With r2SCAN meta-GGA, we obtain for Ti4SnO10 [P-1] a bulk modulus B of 196 GPa.
Calculations on ZrSc2YS4 [No. 10] with r2SCAN meta-GGA yield a bulk modulus B of 112 GPa.
With r2SCAN meta-GGA, we obtain for Cu2MgSr2 [No. 71] a bulk modulus B of 33 GPa.
With r²SCAN+U, we obtain for IrCoLa2O6 [No. 14] a bulk modulus B of 171 GPa.
Calculations on FeRhSi [P4/nmm] with r2SCAN meta-GGA yield a bulk modulus B of 212 GPa.
Calculations on BiFeO5As [No. 2] with r²SCAN+U yield a bulk modulus B of 68 GPa.
With r2SCAN meta-GGA, we obtain for AgPt2 [No. 164] a bulk modulus B of 207 GPa.
With r²SCAN+rVV10, we obtain for EuSr3Cl8 [No. 139] a bulk modulus B of 40 GPa.
Calculations on LiC5H3O2N4·2H2O [No. 1] with r²SCAN+rVV10 yield a bulk modulus B of 29 GPa.
With r2SCAN meta-GGA, we obtain for BaMgPd [P4/nmm] a bulk modulus B of 24 GPa.
Calculations on Cu2Sc6O [No. 14] with r2SCAN meta-GGA yield a bulk modulus B of 87 GPa.
Calculations on SnSb3Te6 [No. 8] with r²SCAN+rVV10 yield a bulk modulus B of 32 GPa.